Calculated properties

Task: estimate the DFT-r2SCAN result for Ca2AcP2 (I4/mmm).
Answer: heat of formation -1.33 eV atom⁻¹

Task: estimate the DFT-r2SCAN result for AgVP2S6 (P2/c).
Answer: heat of formation -0.53 eV atom⁻¹

Q: What does DFT-PBE give for K2Cu2TiSe4 (P42/mcm)?
A: The heat of formation is -0.96 eV atom⁻¹.

Q: What does DFT-r2SCAN give for Sr2Sb2O2S3 (C2/m)?
A: The heat of formation is -1.71 eV atom⁻¹.

Task: estimate the DFT-r2SCAN result for LiCrHfO4 (Imma).
Answer: heat of formation -2.92 eV atom⁻¹

Q: What does DFT-r2SCAN give for NaScBr4 (P2/c)?
A: The heat of formation is -1.89 eV atom⁻¹.

Q: What does r2SCAN+rVV10 give for Zr2IBr3 (Pm)?
A: The heat of formation is -1.36 eV atom⁻¹.

Q: What does DFT-r2SCAN give for KInCr2O8 (R-3)?
A: The heat of formation is -1.93 eV atom⁻¹.

Task: estimate the DFT-HSE06 result for Sr2GdTaO6 (I4/m).
Answer: heat of formation -3.21 eV atom⁻¹

Q: What does r2SCAN+U give for KNaCoO3 (Cmcm)?
A: The heat of formation is -1.40 eV atom⁻¹.

Q: What does DFT-r2SCAN give for LaRu3Zn2 (P6/mmm) (no spin)?
A: The heat of formation is -0.10 eV atom⁻¹.

Task: estimate the HSEsol result for Cs2PtH2 (P63/mmc).
Answer: heat of formation -0.39 eV atom⁻¹

Task: estimate the r2SCAN+rVV10 result for NaSbSe2 (Cc).
Answer: heat of formation -0.73 eV atom⁻¹

Task: estimate the DFT-r2SCAN result for Pd3Tl2Se2 (R-3m).
Answer: heat of formation -0.40 eV atom⁻¹

Task: estimate the DFT-r2SCAN result for TbNi2Sb2 (I4/mmm).
Answer: heat of formation -0.56 eV atom⁻¹

Q: What does r2SCAN+rVV10 give for LiTaN2 (R-3m)?
A: The heat of formation is -1.27 eV atom⁻¹.

Task: estimate the DFT-r2SCAN result for RbBaGdH6 (P-6).
Answer: heat of formation -0.55 eV atom⁻¹

Task: estimate the r2SCAN+rVV10 result for PbF3 (Cmme).
Answer: heat of formation -2.35 eV atom⁻¹

Task: estimate the DFT-r2SCAN result for CsK2RhF6 (R3m).
Answer: heat of formation -2.63 eV atom⁻¹

Q: What does DFT-r2SCAN give for GdNi2Ir3 (P6/mmm)?
A: The heat of formation is -0.43 eV atom⁻¹.

Q: What does DFT-r2SCAN give for Pb2VO2F5 (P-1)?
A: The heat of formation is -2.63 eV atom⁻¹.

Q: What does r2SCAN+rVV10 give for GaO (P63/mmc)?
A: The heat of formation is -1.63 eV atom⁻¹.

Task: estimate the DFT-r2SCAN result for LiZnTlSb2 (Fmm2).
Answer: heat of formation -0.13 eV atom⁻¹

Task: estimate the DFT-PBE result for TcMnGa2 (Fm-3m).
Answer: heat of formation -0.07 eV atom⁻¹

Q: What does DFT-r2SCAN give for BaS4O13 (C2/c)?
A: The heat of formation is -1.61 eV atom⁻¹.

Q: What does DFT-r2SCAN give for Tl2PdBrF3 (Amm2)?
A: The heat of formation is -1.48 eV atom⁻¹.

Task: estimate the DFT-PBEsol result for V14GaBi (F23).
Answer: heat of formation -0.04 eV atom⁻¹

Q: What does DFT-r2SCAN give for LuAuSi (P-6m2)?
A: The heat of formation is -0.81 eV atom⁻¹.

Task: estimate the DFT-r2SCAN result for Be4Ti2N5 (R-3m).
Answer: heat of formation -1.34 eV atom⁻¹

Q: What does DFT-PBE give for CsZn2AlTe4 (P2)?
A: The heat of formation is -0.60 eV atom⁻¹.

Task: estimate the DFT-r2SCAN result for Li4Ca3Si2N6 (C2/m).
Answer: heat of formation -1.15 eV atom⁻¹

Q: What does HSEsol give for TlGaTe2 (I4/mcm)?
A: The heat of formation is -0.43 eV atom⁻¹.